Simulation summary

magnesium osmium oxide (MgOsO4) (space group Cmmm, orthorhombic) | r²SCAN | direction-averaged hole mass m_h (harmonic mean) 1.393 mₑ
Li5HF4 (space group R-3m, rhombohedral), Zn_Li (site 2 of 3), 1 in 20 | RS-DDH (remark: doubtful) | theoretical maximum gap around the Fermi energy 3.338 eV
ε-FeSi (space group P213), (001) surface, 8.8 Å film | WC (remark: doubtful: it includes the strain energy of another functional's geometry) | surface formation energy 2.6 J m⁻²
IrAl3 (space group Pnma), (110) surface, 7.8 Å film | r²SCAN (remark: doubtful) | workfunction 4.1 eV
InSbSe3 (space group Cmc21), sheet, 2 layers | r2SCAN+D3(BJ) | direction-averaged hole mass m_h (harmonic mean) 0.327 mₑ
U-Ni-Al compound UNi2Al3 (space group Cmmm, orthorhombic), Zr_U, 1 in 6 | SOGGA11 (remark: doubtful: the cells may be in different spin or electronic states, so their differences needn't come from the stated change) | electronic DOS in a window of about ±0.4 eV centered on the Fermi energy 1.005 states/eV per atom | maximum local spin moment 1.585 μB
Ta3Ru2Al (space group P4/mmm), (110) surface, 8.4 Å film | HSE12s+SOC | workfunction 4.6 eV
Ag2InBSe4 (space group I-4, tetragonal) | r²SCAN | ΔE_f -0.3 eV/atom
Pd-Au-Sn compound Pd4AuSn (space group C2/m, monoclinic) | PBEsol+DMFT | theoretical energy gap 0.0 eV
BaPd2InAl (space group P4/nmm), (100) surface, 6.8 Å film | r2SCAN+rVV10 | workfunction 3.5 eV
Ir-Ni compound Ir2Ni (space group I4/mmm, tetragonal) | LDA | electronic DOS in a window of about ±0.4 eV centered on the Fermi energy 1.290 states/eV per atom
Ti-Mn-Ir-Sn compound TiMnIrSn (space group F-43m, cubic), (110) surface plane, 8.7 Å film | GGA-PBEsol (remark: doubtful) | workfunction 4.5 eV
GaAl4N5 (space group I-4), (100) surface, 13.9 Å film | GGA-PBEsol | surface formation energy 4.1 J m⁻²
Pd-Ag compound PdAg2 (space group I4/mmm, tetragonal), (001) surface plane, 17.8 Å film | r2SCAN+SOC (remark: doubtful) | workfunction 4.3 eV
La5PSe4 (100) surface (space group I4/mmm, tetragonal), 8.5 Å film | optB88-vdW | workfunction 2.8 eV
ferrous pyrophosphate (010) surface (space group C2/m, monoclinic), 4.0 Å film | PBEsol+DMFT | theoretical energy gap 3.5 eV
RhTeBr (space group P21/m, monoclinic) | r2SCAN+rVV10 (remark: doubtful) | direction-averaged hole mass m_h (harmonic mean) 0.349 mₑ
ordered Rb0.5K0.5MnCl3 (space group Cmmm, orthorhombic) | PBEsol+SOC | magnetization M 1.0 μB/atom
Ti5GeSb2 (space group C2/c, monoclinic), In_Ge, 1 in 4 | r2SCAN+SOC (remark: doubtful: it includes the strain energy of another functional's geometry) | energy of substitution 1.6 eV
barium silver copper fluoride (BaAg2CuF8) (space group I-4, tetragonal), V_Ag (q = 0) (4-fold site), 24-atom cell, from the pure elements | r²SCAN (remark: doubtful) | formation energy 4.3 eV
Ag-Cu compound AgCu3 (space group P4/mmm, tetragonal), (110) surface plane, 9.5 Å film | r²SCAN | workfunction 4.4 eV
Pd6Ga8Al (space group R-3) | HSE | electronic DOS in a window of about ±0.4 eV centered on the Fermi energy 0.199 states/eV per atom
calcium vanadium oxide (CaV2O5) (space group P21/m, monoclinic), Ir_Ca, 1 in 4 | OFR2 | theoretical maximum gap around the Fermi energy 0.340 eV | theoretical gap between the highest occupied and lowest unoccupied levels 0.340 eV
W-Pt-Cu compound W4Pt5Cu (space group P4/mmm, tetragonal), (110) surface plane, 7.7 Å film | GGA-PBEsol | surface formation energy 2.8 J m⁻²